Q: What does HSE06+D3(BJ) give for C50H60N4S2 (space group P-1, No. 2) (at 2 GPa) (remark: doubtful: the cell isn't fully relaxed)?
A: The lowest q = 0 optical phonon frequency ν_opt (minus sign if imaginary) is 37.72 cm-1.

Task: estimate the HSE06 result for PbCd2ZnSe4 (space group Cm, No. 8) (biaxially strained by +0.8% in the (010) plane).
Answer: maximum first-shell bond length around selenium 2.859 angstrom and out-of-plane strain ε_⊥ for the (010) orientation -0.772 %